Task: estimate the B2GP-PLYP-D3(BJ)//ωB97X-D3(BJ) result for the gas-phase dissociative electron attachment e⁻ + MoOS2 → MoOS⁻ + S (remark: not checked against measurements).
Answer: thermochemical threshold at 0 K 2.41 eV

Task: estimate the r2SCAN result for a Ga atom (bonded to 4 O; 3.79 Å from the defect) at interstitial H (charge -1; as a hydroxyl; nearest metals Ga at 2.4 Å, In at 2.7 Å, In at 2.8 Å, In at 2.8 Å and In at 3.2 Å) in indium gallium oxide (amorphous, 2 In per 1 Ga) (remark: such values missed their lab check; a learned potential made the glass; it may ionize in a larger cell; metals trap two of the electrons, and in HSE06 such forms are almost never as stable as charge +1).
Answer: C_Q(⁷¹Ga) 18.0 MHz and asymmetry parameter of the nuclear quadrupole interaction 0.81

Task: estimate the scalar-relativistic CCSD(T) result for an isolated neutral Kr–Te atom pair (head-on impact, CM-frame energies, lowest electronic state obtained) (remark: not checked against measurements).
Answer: minimum internuclear distance at a collision energy of 1000 eV 0.690 Å and minimum internuclear distance at a collision energy of 3000 eV 0.4836 Å

Q: What does rev-vdW-DF2 with HSE06 band edges give for Zn_i in alpha-tellurium dioxide (atoms exchanged with reservoirs of the pure elements) (remark: a lower state may be missing; not checked against measurements)?
A: The ΔH_f (E_F = E_VBM + E_g/2) is 0.07 eV and the favored charge state for the Fermi level at the gap center is 2 e.

Task: estimate the harmonic transition-state theory on rev-vdW-DF2 result for the reaction Co(iPr-amd)2* → Co(CH3CH(CH3)NC(CH2)NCH(CH3)CH3)(iPr-amd)* + H* on Si-terminated CoSi2(111) precovered with 5.4 Cl per nm² (1.49 nm² cell, iPr-amd: N,N'-diisopropylacetamidinate) (remark: this method missed its lab check on clean surfaces' barriers; may be too fast, as any rise to the separated fragments isn't counted).
Answer: decadic logarithm of the reactive sticking coefficient at 300 °C in the absence of blocking by the layer -0.5

Task: estimate the PBE0-D3(BJ)/SMD//B3LYP-D4 result for the cleavage of the Si–H bond in the Si(GeH3)F2–H cluster model of SiGe by HF2⁻ in aqueous solution (explicit solvation by 3 further H2O, 1 mol dm⁻³ etchant, by an associative mechanism) (remark: this method missed its lab check; the change with temperature is unreliable).
Answer: common logarithm of the transition-state theory (TST) rate per bond per second in 1 molar etchant at 80 °C 6.8

Q: What does PBE0-D3(BJ) give for the gas-phase reaction AlClF2 → AlF2 + Cl (remark: not checked against measurements)?
A: The ΔH_r(T = 298 K) is 471.9 kJ/mol and the entropy change on reaction at a temperature of 298 K and a pressure of 1 bar is 132 J/(mol K).

Q: What does r²SCAN+rVV10 give for TiCl4 adsorbed on aminated monoclinic HfO2(001), with 3.8 bridging NH2 and 3.8 bridging OH per nm² (coverage 0.95 per nm², intact) (remark: the surface is metastable, as it has a lower form)?
A: The total Bader charge summed over the adsorbate atoms, net of nuclear charge is -0.20 e and the ΔE_vac on adsorption is 1.08 eV.

Q: What does B3LYP-D4/C-PCM give for the second transition state in the aqueous cleavage of the Si-Si bond of SiH2(OH)-SiH2PH2 (a cluster model of phosphorus-doped silicon) by OH⁻ (3 further explicit waters, etchant at 1 mol/L, associative path; at this point: Si-Si breaks)?
A: The r(Si–Si_leaving) is 2.727 Å and the magnitude of the imaginary wavenumber is 104 1/cm.

Q: What does r2SCAN give for O-deficient, Sr-doped monoclinic ZrO2 (P21/c), 3.12% of cation sites holding Sr and 1.56% of O sites empty for charge neutrality (ε_xx = ε_yy = 0% referred to the polar phase's (001) plane, this phase's own lowest-energy orientation, one SQS realization, Zr31SrO63) (remark: not checked against measurements)?
A: The relative energy (polar Pca2_1 film = 0) is -31.3 meV per formula unit.

Task: estimate the HSE06-D3(BJ)//r²SCAN+rVV10 result for the reaction Ru(EtCp)(NC4H4) → RuC11H13N(H)* (in which the surface's O-H bond parts, with what it took from the surface in brackets; Ru(EtCp)(NC4H4) = (ethylcyclopentadienyl)(pyrrolyl)ruthenium) on OH-terminated amorphous Ta2O5 (4.7 OH nm⁻²) (surface cell area 1.27 nm²) (remark: not checked against measurements; one patch of a glass that a learned potential made; the path is probably at a poor site; the slab has a lower form).
Answer: ΔE_r for forming the adsorbed products from the non-interacting reactants -1.95 eV

Q: What does r2SCAN give for an O atom (neighbours Zn at 2.06 Å (which has 4 O), In at 2.09 Å (6 O), In at 2.22 Å (5 O), In at 2.29 Å (7 O); 3.32 Å from the defect) at an O vacancy (charge +1; the missing O was bonded to 1 In and 2 Zn; nearest metals In at 2.0 Å, Zn at 2.1 Å, Zn at 2.2 Å, In at 3.3 Å and Ga at 3.5 Å) in amorphous In-Ga-Zn oxide (In:Ga:Zn = 3:1:2) (remark: a learned potential made the glass; this form is never the stable one in HSE06)?
A: The spin-up minus spin-down s-electron count in the atomic PAW sphere is 0.003 electrons and the p-orbital spin population in the atom's PAW sphere is 0.041 electrons.

Task: estimate the r²SCAN on HSE06 geometries result for Si_Zr in monoclinic zirconium dioxide [P21/c, #14] (charge +1, spin 1/2, about C1 symmetry, nucleus: O with 1 Si at 1.62 Å and 2 Zr at 2.17 to 2.19 Å, 2.73 Å from the atom with the most spin) (remark: in a test radical the isotropic part was over 25% off the all-electron value).
Answer: Fermi contact hyperfine coupling a_iso of ¹⁷O -6.45 MHz and oxygen-17 anisotropic hyperfine constant b, defined by A∥ = a + 2b -3.49 MHz

Q: What does r²SCAN+rVV10//rev-vdW-DF2 give for the CHCHCHCHCO + O → CCHCHCHCO + OH reaction with all species adsorbed on Rh(111) (remark: not checked against measurements; the slab's lower magnetic state isn't used)?
A: The Δ_rE for separately adsorbed species is 0.19 eV.

Task: estimate the harmonic transition-state theory on optB88-vdW//rev-vdW-DF2 result for *SiH3OC(CF3)(CHC(CF3)(O)) dissociation to *hfac + *SiH3 on Ir(211) (hfac: hexafluoroacetylacetonate) (remark: the same calculation in rev-vdW-DF2 missed its lab check on barriers; it probably has a faster way to split; only an estimate, as no saddle converged; a reactant or product has no intact minimum; further bonds break past the saddle).
Answer: log10 k_fwd (s⁻¹) at 200 °C 9.3, log10 k_fwd (s⁻¹) at 300 °C 9.9, log10 k_fwd (s⁻¹) at 400 °C 10.3 and base-10 logarithm of the reactive sticking coefficient at 300 °C 0.0

Q: What does LAK on r²SCAN geometries give for an O atom (bonded to 1 In and 2 Ga; to 1 In and 1 Ga without the defect; 2.62 Å from the defect) at interstitial H (charge -1; as H on metal; nearest metals Ga at 1.6 Å, Ga at 2.5 Å, In at 2.7 Å, Ga at 2.9 Å and Ga at 3.4 Å) in amorphous 1:4:1 indium-gallium-zinc oxide (remark: such values missed their lab check; a learned potential made the glass; usually not the lowest form at this charge)?
A: The oxygen-17 quadrupolar coupling C_Q is 3.93 MHz.